Calculated properties

crystal & system & theory & remark & result \\
\hline
Si/Ti-terminated (131) surface of C54-type TiSi$_{2}$ with an adsorbed SiH layer (lattice constants a < b < c) & slab area 1.11 × 10⁻¹⁴ cm² per cell & RPBE//rev-vdW-DF2 & not checked against measurements & integral formation energy per adsorbate at 0.9 nm⁻², SiH$_{4}$(g)/H$_{2}$(g) references -0.66 eV; integral formation energy per adsorbate at 2.7 nm⁻², SiH$_{4}$(g)/H$_{2}$(g) references -0.59 eV; integral formation energy per adsorbate at 5.4 nm⁻², SiH$_{4}$(g)/H$_{2}$(g) references -0.38 eV; integral formation energy per adsorbate at 8.1 nm⁻², SiH$_{4}$(g)/H$_{2}$(g) references -0.26 eV; integral formation energy per adsorbate at 13.6 nm⁻², SiH$_{4}$(g)/H$_{2}$(g) references 0.04 eV; integral formation energy per adsorbate at 16.3 nm⁻², SiH$_{4}$(g)/H$_{2}$(g) references 0.27 eV \\
adlayer of atomic Si on Si-terminated hexagonal MoSi2(10-11) & slab area 1.07 × 10⁻¹⁴ cm² per cell & rev-vdW-DF2 & not checked against measurements & integral formation energy per adsorbate at 0.9 nm⁻², SiH$_{4}$(g)/H$_{2}$(g) references -0.61 eV; integral formation energy per adsorbate at 3.7 nm⁻², SiH$_{4}$(g)/H$_{2}$(g) references -0.49 eV; integral formation energy per adsorbate at 5.6 nm⁻², SiH$_{4}$(g)/H$_{2}$(g) references -0.35 eV; integral formation energy per adsorbate at 7.5 nm⁻², SiH$_{4}$(g)/H$_{2}$(g) references -0.27 eV; integral formation energy per adsorbate at 9.4 nm⁻², SiH$_{4}$(g)/H$_{2}$(g) references -0.25 eV; integral formation energy per adsorbate at 11.2 nm⁻², SiH$_{4}$(g)/H$_{2}$(g) references -0.23 eV \\
pentane-2,4-dionate on the Mo(110) surface & 1.12 nm² cell, acac: acetylacetonate & RPBE//rev-vdW-DF2 & not checked against measurements; a forced packing, past saturation & average formation energy per adsorbate at a coverage of 4.5 nm⁻², relative to gas-phase CH$_{4}$, H$_{2}$O and H$_{2}$ 6.76 eV \\
CN overlayer on Ru(10$\bar{1}$1) & slab area 0.93 × 10⁻¹⁴ cm² per cell & r²SCAN+rVV10//rev-vdW-DF2 & - & average formation energy per adsorbate at a coverage of 9.7 nm⁻², relative to gas-phase CH$_{4}$, NH$_{3}$ and H$_{2}$ 2.26 eV; average formation energy per adsorbate at a coverage of 10.8 nm⁻², relative to gas-phase CH$_{4}$, NH$_{3}$ and H$_{2}$ 2.48 eV \\
an adlayer of acac on Ir(111) & 1.03 nm² cell, acac: acetylacetonate & r²SCAN+rVV10//rev-vdW-DF2 & not checked against measurements & average formation energy per adsorbate at a coverage of 1.0 nm⁻², relative to gas-phase CH$_{4}$, H$_{2}$O and H$_{2}$ 4.54 eV; average formation energy per adsorbate at a coverage of 1.9 nm⁻², relative to gas-phase CH$_{4}$, H$_{2}$O and H$_{2}$ 4.49 eV; average formation energy per adsorbate at a coverage of 2.9 nm⁻², relative to gas-phase CH$_{4}$, H$_{2}$O and H$_{2}$ 4.78 eV; average formation energy per adsorbate at a coverage of 3.9 nm⁻², relative to gas-phase CH$_{4}$, H$_{2}$O and H$_{2}$ 4.90 eV \\
I adatom layer on the (111) face of rhodium & slab area 1.01 × 10⁻¹⁴ cm² per cell & r²SCAN+rVV10//rev-vdW-DF2 & the slab's lower magnetic state isn't used & adlayer formation energy per adsorbate at 7.0/nm², with gas-phase I2 as the reference state -2.10 eV; adlayer formation energy per adsorbate at 7.9/nm², with gas-phase I2 as the reference state -1.84 eV; adlayer formation energy per adsorbate at 8.9/nm², with gas-phase I2 as the reference state -1.55 eV \\